| compound | symmetry | system | theory | remark | result |
|---|---|---|---|---|---|
| m-zirconia | - | Se_O center, on the O site with 4 Zr neighbours at a mean 2.21 Å, net spin 1 μB at charge +5 and 0 μB at charge +4 | HISS | it has rearranged away from the named sites; one charge is never the lowest (negative U); an unsure charge correction; the host also self-traps holes; such barriers missed their lab check, and real ones can be far lower | classical h⁺ capture barrier (CCD curve crossing, q_initial = +4) 0.03 eV; nonradiative hole capture barrier in the Marcus approximation, charge state +4 before capture 0.03 eV |
| monoclinic gallium oxide | - | Pb_Ga center, on the Ga site with 6 O neighbours at a mean 2.00 Å, net spin 0 μB at charge +1 and 1 μB at charge 0 | HISS | one charge is never the lowest (negative U); from an extrapolated curve; such barriers missed their lab check, and real ones can be far lower | classical barrier for electron capture at charge state +1 (configuration-coordinate diagram) 0.00 eV; Marcus activation energy for electron capture by the defect in charge state +1 0.01 eV |
| monoclinic HfO2 | P21/c | Nb on Hf's site next to Si on Hf's site, net spin 1 μB at charge 0 and 2 μB at charge -1, in a metastable form at charge 0 | r2SCAN | from an extrapolated curve; such barriers missed their lab check, and real ones can be far lower | classical barrier for electron capture at charge state 0 (configuration-coordinate diagram) 0.01 eV |
| θ-Al2O3 | C2/m | F on O's site, on the O site with 3 Al neighbours at a mean 1.79 Å, net spin 1 μB at charge 0 and 0 μB at charge -1, in a metastable form at charge -1 | r2SCAN | one charge is never the lowest (negative U); such barriers missed their lab check, and real ones can be far lower | classical barrier for electron capture at charge state 0 (configuration-coordinate diagram) 0.25 eV; Marcus activation energy for electron capture by the defect in charge state 0 0.23 eV; classical h⁺ capture barrier (CCD curve crossing, q_initial = -1) 1.92 eV; nonradiative hole capture barrier in the Marcus approximation, charge state -1 before capture 1.94 eV |
| aluminum nitride (AlN) | - | V_Al-Be_Al complex, net spin 0 μB at charge -2 and 1 μB at charge -3 | DD-r2SCAN | the spin is unsure; may be a broken-symmetry spin state; the pair isn't bound at some charges; the carrier's state changes on the way, so the curve is extrapolated; from an extrapolated curve; such barriers missed their lab check, and real ones can be far lower | classical barrier for electron capture at charge state -2 (configuration-coordinate diagram) 1.74 eV |
| β-silicon nitride | - | V_N-O_N complex, on the N site with 3 Si neighbours at a mean 1.73 Å and the N site with 3 Si neighbours at a mean 1.74 Å, net spin 0 μB at charge 0 and 1 μB at charge -1, in a metastable form at charge -1 | HSE06 | from an extrapolated curve; such barriers missed their lab check, and real ones can be far lower | classical barrier for electron capture at charge state 0 (configuration-coordinate diagram) 0.05 eV |
| silicon (Si) | - | F_i-C_Si complex, net spin 0 μB at charge +1 and 1 μB at charge 0 | r2SCAN | one charge is never the lowest (negative U); from an extrapolated curve; such barriers missed their lab check, and real ones can be far lower | classical barrier for electron capture at charge state +1 (configuration-coordinate diagram) 0.00 eV; classical h⁺ capture barrier (CCD curve crossing, q_initial = 0) 0.24 eV |